monoclinic CdCsI4K [P2_1/m, No. 11] by r2SCAN+rVV10 => mean atomic volume 45.2 A^3/atom
rhombohedral GaO8Pt3 [R-3m, No. 166] by r2SCAN+rVV10 => mean atomic volume 11.6 A^3/atom